First-principles data

At the r2SCAN level, an O atom (bonded to 2 In and 1 Zn; 3.59 Å from the defect) at an O vacancy holding one H (charge +1; as H on metal; the missing O was bonded to 1 In, 1 Ga and 1 Zn; nearest metals In at 1.9 Å, Ga at 2.3 Å, Zn at 2.4 Å, In at 2.8 Å and In at 3.4 Å) in amorphous InGaZnO4 (remark: such values missed their lab check; a learned potential made the glass) shows a ¹⁷O quadrupolar coupling constant C_Q of 4.92 MHz and an asymmetry ηQ of the quadrupole coupling tensor of 0.12.